Task: estimate the HSE06, intrinsic part, bands filled at 300 K result for intermetallic Pt₂Cu₂Zn (space group I4/mmm, No. 139).
Answer: spin Hall conductivity in HSE06 476 ħ/e S/cm and spin Hall conductivity in HSE06 with the spin along its own flow 101 ħ/e S/cm